Calculated properties

Task: estimate the r2SCAN+rVV10 result for the ligand transfer F* + NbCl5 → Cl* + NbFCl4, which hands Cl to a top Zr atom (originally bonded to 5 F and 3 O) on fluorinated monoclinic ZrO2(-111), with 18.0 F per nm² (1.33 nm² cell) (remark: this method missed its lab check on barriers; a higher saddle may lie on the way; other bonds change too; the product has a lower form; the starting site has a lower form; the surface is metastable, as it has a lower form).
Answer: overall barrier (largest rise from any state to a later one, desorption included) 1.77 eV

Q: What does r2SCAN ΔSCF give for a Ti atom (bonded to 2 N at 1.86 Å and 2 O at 1.87 Å; 1.8 Å from the defect's centre; 0.9 Å outside the electrode's outer plane) at a Ti vacancy (in the electrode's outer plane) in a stack of monoclinic HfO2(010) sandwiched between TiN(001) electrodes with an excess of 3.7 O atoms/nm² (remark: atoms' shifts narrowly missed their lab check; one small model of the interface; includes a wider rearrangement of the stack; atoms move off their sites)?
A: The core-level Ti 2p3/2 binding energy (from the Fermi level, calibrated to one measured line) is 456.01 eV and the core-level Ti 2p binding-energy shift (relative to the mean line inside the electrode without the defect) is 1.04 eV.

Task: estimate the ωB97M-V/SMD//B3LYP-D4 with no outer waters result for the neutral complex [Zr(C6H4NO2)(OH)3(H2O)] in water (distorted octahedral, singlet, ligand bound by 1 carboxyl O and 1 ring N; ligand, in any protonation state: picolinate).
Answer: intrinsic atomic orbital charge on Zr 1.70 e, intrinsic atomic orbital charge on the picolinate ligand -0.49 e, mean intrinsic atomic orbital charge per hydroxide ligand -0.45 e, intrinsic atomic orbital charge on the water ligand 0.16 e and intrinsic atomic orbital charge on the most positive H 0.437 e

Q: What does r2SCAN give for CuAlP2Se6 (monolayer, CuInP2S6-type) (row-wise antipolar order (alternate rows of unit cells flipped), polar-phase lattice constants) (remark: not checked against measurements)?
A: The energy relative to the polar form is -81.6 meV per 10-atom cell.

Q: What does HSE06 (relaxed in HSE06) give for interstitial H in amorphous In-Hf-O with an In/Hf atomic ratio of 5/1 (realization no. 6 of the 155-atom cell) (remark: a learned potential made the glass; not checked against measurements; the RPA puts such levels lower in energy)?
A: The transition level below conduction band (+1/-1, between each charge's most stable site, counting only the hydride at -1) is -1.09 eV and the transition level below conduction band (+1/-1, between each charge's most stable site) is -0.72 eV.

Q: What does G0W0@ωB97X-D3(BJ)//ωB97X-D3(BJ) give for gaseous AlMe(NH2)2 (name: diamido(methyl)aluminium) (remark: not checked against measurements)?
A: The binding energy of occupied level 2 (counted from the highest, with levels of like energy grouped) is 10.2 eV, the binding energy of occupied level 3 (counted from the highest, with levels of like energy grouped) is 10.8 eV, the binding energy of occupied level 4 (counted from the highest, with levels of like energy grouped) is 13.2 eV, the binding energy of occupied level 5 (counted from the highest, with levels of like energy grouped) is 13.8 eV, the binding energy of occupied level 6 (counted from the highest, with levels of like energy grouped) is 13.9 eV and the binding energy of occupied level 7 (counted from the highest, with levels of like energy grouped) is 15.2 eV.

Q: What does DD-PBE0 give for a single F-for-O substitution in an amorphous oxide with cation composition In:Ga:Zn = 1:1:4 (4-fold O site, pre-defect distances 1.97/1.97 Å to Zn and 2.08/2.48 Å to In) (remark: a learned potential made the glass; not checked against measurements; one site in one model)?
A: The Fermi level, counted upwards from the conduction band minimum, at which the ion takes two electrons and parts into a neutral O vacancy and a distant ion (charge +1) is 0.08 eV.

Task: estimate the r2SCAN result for an In atom (bonded to 6 O; 2.80 Å from the defect) at two interstitial H from a split H2 (charge 0; as one H on metal and a hydroxyl; the metals nearest to either H are In at 1.8 Å, Ga at 2.3 Å, In at 2.7 Å, In at 2.7 Å and In at 2.8 Å) in amorphous In-Ga oxide (In:Ga = 1:1) (remark: such values missed their lab check, which had only other elements; a learned potential made the glass).
Answer: quadrupole coupling C_Q of ¹¹⁵In 115 MHz and field-gradient asymmetry η 0.62

Q: What does r2SCAN ΔSCF on r2SCAN+rVV10 geometries give for a surface N atom (bonded to 3 H and Ga; donating an H bond to Cl, donating an H bond to N; 0.1 Å above the adsorbate-free surface's top heavy atom) beside reacted HCl (split into Cl (with no bond to the surface) and H (on N)) on GaN(10-10), with one NH2 on each top Ga and one H on each top N (coverage 1.01 per nm²) (remark: its lab check passed, but had no case like this; other products may be lower)?
A: The core-level N 1s binding energy (from the vacuum level of the adsorbate-free surface, calibrated to one measured line) is 404.13 eV, the core-level N 1s binding-energy shift (relative to the substrate's own line) is 3.06 eV, the initial-state part of the N 1s shift (relative to the substrate's own line) is 1.38 eV and the final-state (screening) part of the N 1s shift (relative to the substrate's own line) is 1.68 eV.

Task: estimate the r2SCAN+rVV10 result for the etch step (*N)(*O)2SiF + HF(g) + NH3(g) → (*N)(*O)SiF2 + *OH + NH3(g) (HF breaking the Si-O back bond, with NH3 as the proton's relay) on Si2N2O (amorphous, surface groups per nm²: 1.7 NH2, 3.4 OH, 3.4 NH) (reacting Si with initial Si–F 1.59 Å, Si–O 1.62 and 1.62 Å and Si–N 1.70 Å, 1.62 Å bond cleaved, 1.18 nm² supercell) (remark: not checked against measurements; its edge-sharing tetrahedra may be unusually reactive; one patch of a glass that a learned potential made; one site of one small amorphous model; the surface is metastable, as it has a lower form).
Answer: reaction energy (from the separated reactants to the separated products) -0.48 eV, reaction energy (from the separated reactants to the adsorbed products, before desorption) -1.36 eV and desorption energy of the gaseous product 0.89 eV

Task: estimate the r2SCAN+rVV10 result for a gain peak (mostly the rock of CH3 bonded to N; the 2nd highest in wavenumber of 4 such) in the infrared difference spectrum (after less before, reacting groups only, field normal to the surface, 20 cm-1 line width) of the step SiMe2(NMe2)2 → SiMe2(NMe2)* + NMe2* on adsorbate-free α-Al2O3(0001) (cell area 1.4 nm²) (remark: such values missed their lab check in r2SCAN+rVV10; other bonds also changed, which the equation doesn't show; the product may have lower forms).
Answer: harmonic wavenumber 1243 cm-1

Task: estimate the r2SCAN result for layered hexagonal (held flat) Al0.67Sc0.33N with Mg on 4.17% of the cation sites and Ti on 4.17% of the cation sites (stress-free, one quasi-random Al28Sc16Ti2Mg2N48 cell) (remark: the same calculation in HSE06 missed its lab check).
Answer: calculated band gap (counting any defect levels) 1.4 eV